DFT results

Q: What does ωB97X-D3(BJ) give for the protonolysis reaction ScBr3 + (CH3)3CNH2 → Sc((CH3)3CNH)Br2 + HBr in the gas phase?
A: The Sc-N distance (new bond in the first product) is 1.93 Å, the Sc-N Mayer bond order (new bond in the first product) is 1.03, the Hirshfeld charge on the Sc in the first product is 0.52 e, the H-Br distance (new bond in the second product) is 1.42 Å and the H-Br Mayer bond order (new bond in the second product) is 0.99.

Q: What does ωB97X-D3(BJ) give for gaseous Sc(NH2)(OEt)2 (name: amidodiethoxoscandium)?
A: The Sc-N distance is 2.001 Å, the Sc-O distance (center to ligand) is 1.876 Å, the N-Sc-O angle is 118 degrees and the O-Sc-O angle is 124 degrees.

Task: estimate the ωB97X-D3(BJ) result for the gas-phase ligand exchange Sc(N(CH3)2)3 + AlCl3 → Sc(N(CH3)2)2Cl + Al(N(CH3)2)Cl2.
Answer: Sc-N distance (reacting bond in the first reactant) 2.00 Å, Sc-N Mayer bond order (reacting bond in the first reactant) 0.88, Hirshfeld charge on the Sc in the first reactant 0.68 e, Al-Cl distance (reacting bond in the second reactant) 2.07 Å, Al-Cl Mayer bond order (reacting bond in the second reactant) 1.27 and Hirshfeld charge on the Al in the second reactant 0.54 e

Q: What does ωB97X-D3(BJ) give for an intermediate of the gas-phase ligand exchange Sc(Me-amd)Cp2 + SiH3N(CH3)2 → Sc(N(CH3)2)Cp2 + SiH3N(C(CH3)(NCH3))(CH3) (singlet, with both the old and the new bonds; Me-amd: N,N'-dimethylacetamidinate)?
A: The Sc-N distance (bond that the reaction breaks) is 2.21 Å, the Sc-N Mayer bond order (bond that the reaction breaks) is 0.55, the Si-N distance (bond that the reaction breaks) is 1.86 Å, the Si-N Mayer bond order (bond that the reaction breaks) is 0.76, the Sc-N distance (bond that the reaction forms) is 2.36 Å and the Sc-N Mayer bond order (bond that the reaction forms) is 0.39.